| formula | system | theory | remark | infrared intensity (per cell, field normal to the surface) [km/mol] |
|---|---|---|---|---|
| SiO2(101) (α-cristobalite, 4.9 single silanols/nm²) | band of the antisymmetric N-C stretch of CH3 bonded to N (mixed with the rock of CH3 bonded to N; the lower in wavenumber of 2 such; one mode per cell) at the reacting site after the step O-HfCl3* + Me2NNH2 → O-HfCl2(NHNMe2)* + HCl (earlier: HfCl4 binds at O-H and loses Cl as HCl), cell area 1.6 nm² | rev-vdW-DF2 | not checked against measurements; the product may have lower forms | 4.5 |